Calculated properties

Na solute atom at the Σ9 (114) symmetric tilt grain boundary about the [1-10] axis in body-centred cubic Mo, solute swapped for a Mo atom 2.1 Å from the plane of the boundary, one per 0.84 nm² of boundary area | r²SCAN (remark: this method missed its lab check) | segregation energy relative to a substitutional site in bulk Mo (negative = favorable segregation): -0.73 eV